Calculated properties

compound, case, functional, remark, result
glassy SiO2 of low density, "one Ar atom, at one supercell's bottleneck, ringed by 8 Si and 8 O atoms and centred 2.36 Å from the nearest atom of the empty host, with a closest Ar–O contact of 2.73 Å", PBE0-D3(BJ) on r2SCAN+rVV10 geometries, not checked against measurements; the glass is a bond-switching model, "overall permeation barrier along the optimal minimum-energy path (MEP) through the glass, referenced to the isolated gas species 0.74 eV; overall diffusion barrier along the optimal minimum-energy path (MEP) through the glass, referenced to the lowest-energy site 0.95 eV"
borophosphosilicate glass with three B and two P to 14 Si (modelled as Si28B6P4O75), "one CH4 molecule, at one cell's bottleneck, centred 2.88 Å from the nearest atom of the undisturbed glass, closest contact H to O 2.45 Å", r2SCAN on r2SCAN+rVV10 geometries, not checked against measurements; the glass is a bond-switching model; bonds of the glass change; the gas only turns or shifts at the saddle; counted from a lower form of the glass, "overall permeation barrier along the optimal minimum-energy path (MEP) through the glass, referenced to the isolated gas species 1.29 eV; overall diffusion barrier along the optimal minimum-energy path (MEP) through the glass, referenced to the lowest-energy site 1.33 eV"
porous organosilicate glass (SiCOH) with two methyl groups to three Si (modelled as Si27C18O45H54), "one NH3 molecule, at one cell's bottleneck, centred 1.95 Å from the nearest atom of the undisturbed glass, closest contact H to H 2.35 Å", rev-vdW-DF2 on r2SCAN+rVV10 geometries, "not checked against measurements; the glass is a bond-switching model; what the saddle joins is unconfirmed; one of the path's saddles is unconfirmed, so the barrier may be too low; a lower path may be missing", "overall permeation barrier along the optimal minimum-energy path (MEP) through the glass, referenced to the isolated gas species -0.13 eV; overall diffusion barrier along the optimal minimum-energy path (MEP) through the glass, referenced to the lowest-energy site 0.23 eV"
methylated silica glass (SiCOH) with three Si atoms per methyl group (simulation cell Si30C10O55H30), "one Ne atom, diffusion bottleneck in a single cell, its center 2.05 Å from the closest atom of the guest-free glass, closest contact d(Ne–H) = 2.22 Å", rev-vdW-DF2 on r2SCAN+rVV10 geometries, not checked against measurements; the glass is a bond-switching model, "overall permeation barrier along the optimal minimum-energy path (MEP) through the glass, referenced to the isolated gas species 0.04 eV; overall diffusion barrier along the optimal minimum-energy path (MEP) through the glass, referenced to the lowest-energy site 0.10 eV"
methyl-terminated OSG (SiCOH) with Me/Si = 1.0 (Si22C22O33H66 cell), one Xe atom, PBE0-D3(BJ) on r2SCAN+rVV10 geometries, "not checked against measurements; the glass is a bond-switching model; in some cells what the saddle joins is unconfirmed, or the barrier is only a lower bound for its path, or one of the path's saddles is unconfirmed, so the barrier may be too low, or a lower path may be missing, or the top is approximate, as no saddle converged", "activation energy for permeation, from the gas phase to the top of the easiest path through the glass (median of 5 cells) 0.43 eV; migration barrier from the lowest-energy site to the highest saddle point on the most favorable path through the glass, median across 5 simulation cells 0.59 eV"
hydrogenated amorphous carbon (a-C:H) with 36% H (modelled as C96H54), one NO molecule, r2SCAN+rVV10, "not checked against measurements; the glass is a bond-switching model; the search can miss sites where the gas takes an electron or reacts; in some cells a lower path may be missing, or the barrier is only a lower bound for its path, or the gas reacts beyond the saddle", "activation energy for permeation, from the gas phase to the top of the easiest path through the glass (median of 5 cells) 1.21 eV; median ZPE-corrected permeation barrier over 5 cells, from the free gas to the highest point of the easiest path through the amorphous network 1.27 eV; migration barrier from the lowest-energy site to the highest saddle point on the most favorable path through the glass, median across 5 simulation cells 1.34 eV; diffusion activation barrier ED with zero-point vibrational energy (deepest well to the highest point on the easiest path through the amorphous matrix, median for 5 cells) 1.35 eV"
Si32C16O48H32 model of organosilicate glass (SiCOH) in which one bridge in four is CH2, "one H2 molecule, one simulation cell's bottleneck, Si9C3O6 ring, centered 1.06 Å from the closest atom of the pristine glass, closest contact H···H = 1.94 Å", r2SCAN+rVV10, not checked against measurements; the glass is a bond-switching model, "overall permeation barrier along the optimal minimum-energy path (MEP) through the glass, referenced to the isolated gas species 0.46 eV; overall diffusion barrier along the optimal minimum-energy path (MEP) through the glass, referenced to the lowest-energy site 0.57 eV; change in the permeation barrier due to zero-point motion 0.11 eV"
amorphous SiCN:H dielectric whose H atomic fraction is 39% (represented by Si36N22C28H54), one CO molecule, r2SCAN on r2SCAN+rVV10 geometries, "not checked against measurements; the glass is a bond-switching model; for the intact gas, which may also react with the glass; in some cells the gas only turns or shifts at the saddle", "activation energy for permeation, from the gas phase to the top of the easiest path through the glass (median of 5 cells) 0.63 eV; migration barrier from the lowest-energy site to the highest saddle point on the most favorable path through the glass, median across 5 simulation cells 0.56 eV"
"amorphous SiOC (9 at.% C, no H, modeled as Si42C10O64)", one triplet O2 molecule, r2SCAN+rVV10, not checked against measurements; the glass is a bond-switching model; the search can miss sites where the gas takes an electron or reacts; in some cells the barrier is only a lower bound for its path, "activation energy for permeation, from the gas phase to the top of the easiest path through the glass (median of 5 cells) 0.31 eV; median ZPE-corrected permeation barrier over 5 cells, from the free gas to the highest point of the easiest path through the amorphous network 0.35 eV; migration barrier from the lowest-energy site to the highest saddle point on the most favorable path through the glass, median across 5 simulation cells 0.63 eV; diffusion activation barrier ED with zero-point vibrational energy (deepest well to the highest point on the easiest path through the amorphous matrix, median for 5 cells) 0.66 eV"
non-crystalline HfSiO4, one Ar atom, r2SCAN on r2SCAN+rVV10 geometries, "not checked against measurements; a learned potential made the glass; in some cells the top is approximate, as no saddle converged", "activation energy for permeation, from the gas phase to the top of the easiest path through the glass (median of 5 cells) 2.33 eV; migration barrier from the lowest-energy site to the highest saddle point on the most favorable path through the glass, median across 5 simulation cells 2.04 eV"
amorphous TiO2, one He atom, PBE0-D3(BJ) on r2SCAN+rVV10 geometries, "not checked against measurements; a learned potential made the glass; in some cells what the saddle joins is unconfirmed, or the barrier is only a lower bound for its path", "activation energy for permeation, from the gas phase to the top of the easiest path through the glass (median of 5 cells) 1.28 eV; migration barrier from the lowest-energy site to the highest saddle point on the most favorable path through the glass, median across 5 simulation cells 1.15 eV"
amorphous SiBCN containing 8 atomic percent hydrogen (modeled as Si28B24N54C8H10), one HF molecule, r2SCAN+rVV10, "not checked against measurements; the glass is a bond-switching model; for the intact gas, which may also react with the glass; may be too low, as a cell with no path isn't counted; in some cells the gas reacts beyond the saddle", "activation energy for permeation, from the gas phase to the top of the easiest path through the glass (median of 3 cells) -0.13 eV; median ZPE-corrected permeation barrier over 3 cells, from the free gas to the highest point of the easiest path through the amorphous network -0.07 eV; migration barrier from the lowest-energy site to the highest saddle point on the most favorable path through the glass, median across 3 simulation cells 0.71 eV; diffusion activation barrier ED with zero-point vibrational energy (deepest well to the highest point on the easiest path through the amorphous matrix, median for 3 cells) 0.70 eV"
phosphosilicate glass with one P to eight Si (modelled as Si32P4O74), "one H2 molecule, at one cell's bottleneck, in a ring of 7 Si, 1 P and 8 O atoms, centred 2.16 Å from the nearest atom of the undisturbed glass, closest contact H to O 2.18 Å", rev-vdW-DF2 on r2SCAN+rVV10 geometries, not checked against measurements; the glass is a bond-switching model, "overall permeation barrier along the optimal minimum-energy path (MEP) through the glass, referenced to the isolated gas species 0.40 eV; overall diffusion barrier along the optimal minimum-energy path (MEP) through the glass, referenced to the lowest-energy site 0.54 eV"
amorphous SiCN:H dielectric whose H atomic fraction is 21% (represented by Si46N32C26H28), "one H2O molecule, one simulation cell's bottleneck, Si11C5N6 ring, centered 1.71 Å from the closest atom of the pristine glass, closest contact H···H = 1.60 Å", r2SCAN+rVV10, "not checked against measurements; the glass is a bond-switching model; for the intact gas, which may also react with the glass", "overall permeation barrier along the optimal minimum-energy path (MEP) through the glass, referenced to the isolated gas species -0.04 eV; overall diffusion barrier along the optimal minimum-energy path (MEP) through the glass, referenced to the lowest-energy site 1.21 eV; change in the permeation barrier due to zero-point motion 0.09 eV"
"a-Si:H (10% H, H12Si108 cell)", "one Ne atom, bottleneck in one amorphous cell, ringed by 8 Si atoms, centred 1.15 Å from the closest atom of the unperturbed matrix, shortest contact d(Ne–H) = 2.02 Å", rev-vdW-DF2 on r2SCAN+rVV10 geometries, "not checked against measurements; a learned potential made the glass; the top is approximate, as no saddle converged", "overall permeation barrier along the optimal minimum-energy path (MEP) through the glass, referenced to the isolated gas species 2.21 eV; overall diffusion barrier along the optimal minimum-energy path (MEP) through the glass, referenced to the lowest-energy site 2.32 eV"